Simulation summary

compound & space group & case & functional & remark & result & expt. \\
\hline
Pb2SSe & P4/nmm & (100) surface, 13.0 Å film & PET-OMat-S (machine-learned potential) & - & surface energy per unit area 0.25 J/m2 & - \\
Heusler-type Mn₃Si & - & - & r²SCAN+rVV10 & - & theoretical band gap 0.00 eV & band gap = 0 eV (metallic, no gap) \\
PtW & Amm2 & Pt_{W}× (next to 8 Pt and 4 W), 36-atom cell, Pt-rich growth conditions & PET-OMAD-S (machine-learned potential) & - & formation enthalpy -0.21 eV & - \\
CsHSe & - & slab model of the (100) surface, roughly 10 angstroms thick, using the ordered phase's crystallographic axes & r2SCAN & - & ionization potential (IP) 4.21 eV & - \\
Zn₃CdTe₄(11-20) surface & R3m & t_film = 4.4 Å & HLE16 & - & conduction band minimum below the vacuum level 3.82 eV & - \\
Al₃IrMg₂ & P6₃/mmc & Al_{Mg}×, pure-element reservoirs, 36-atom supercell & r2SCAN & - & formation enthalpy 0.49 eV & - \\
In₅RhSc & P4/mmm & Nb_{Sc}, 1 of 4 replaced & HSE06 & - & mean density of states in a window of roughly ±0.4 eV centred on EF 0.302 states/eV per atom & - \\
Mg2Au9 & C2/m & (001) surface, 6.2 Å film & SevenNet-0 (machine-learned potential) & - & surface energy per unit area 0.84 J/m2 & - \\
NiCo₈B₂Si₄ & I-42m & - & MS0 & - & mean density of states in a window of roughly ±0.4 eV centred on EF 0.707 states/eV per atom & - \\
B2 CoAl & Pm-3m & Au substituting for Al, 1 in 16 & HSE06 & - & mean density of states in a window of roughly ±0.4 eV centred on EF 0.159 states/eV per atom & - \\
Sc₆GeS₅ & C2/m & - & SevenNet-0 (machine-learned potential) & - & cell volume per atom 18.4 A^3/atom & - \\
PdK₂Se₂ & Immm & V_{Se}×, pure-element reservoirs, 35-atom supercell & SCAN+rVV10 & doubtful: it includes the strain energy of another functional's geometry & formation enthalpy 2.83 eV & - \\